Calculations on Mo2IrCuAl2 in F222, orthorhombic with LDA (remark: doubtful: it includes the strain energy of another functional's geometry) yield a ΔHf of -0.19 eV per atom. Calculations on Pb4Cd2S3Se3 in C2/m, monoclinic with PBEsol yield a ΔHf of -0.52 eV per atom. With BEEF-vdW, we obtain for Ga3AlSeTe2S3 in Cm, monoclinic (remark: doubtful: it includes the strain energy of another functional's geometry) a ΔHf of -0.59 eV per atom. Calculations on Ag2CuSbO4 in P1, triclinic with SevenNet-0 (machine-learned potential) yield a ΔHf of -0.62 eV per atom. Calculations on GeSiO4 in Cmmm, orthorhombic with vdW-DF2 (remark: doubtful: it includes the strain energy of another functional's geometry) yield a ΔHf of -1.94 eV per atom. Calculations on FrRbSe3S in Cm, monoclinic with HSE06 (remark: doubtful: it includes the strain energy of another functional's geometry) yield a ΔHf of -0.55 eV per atom. With LDA, we obtain for BaBi in P-6m2 a ΔHf of -0.90 eV per atom. With LDA, we obtain for Ba2TiTaO6 in Fm-3m, cubic a ΔHf of -3.47 eV per atom. With r2SCAN+rVV10, we obtain for Ti2V2Ru in R-3m, rhombohedral a ΔHf of -0.22 eV per atom. Calculations on Zr3InN in Pmmm, orthorhombic with r2SCAN yield a ΔHf of -0.99 eV per atom. With LDA, we obtain for Ba2ScRuO6 in Fm-3m, cubic (remark: not the ground state; doubtful) a ΔHf of -2.91 eV per atom. With HSE06, we obtain for La3Y3Au4Zn2 in I4/mmm, tetragonal a ΔHf of -0.67 eV per atom.